Simulation summary

1. Cs2InNpBr6 (Pmmn): r2SCAN+U nearest neighbours (Np–Br) 2.87 Å, nearest neighbours (In–Br) 3.19 Å, nearest neighbours (Cs–Br) 3.70 Å
2. Y₃Ru₂Pt (P4/mmm, no. 123): r2SCAN meta-GGA mean Bader basin volume (Y) 14.3 Å³, mean Bader basin volume (Ru) 25.2 Å³, mean Bader basin volume (Pt) 26.6 Å³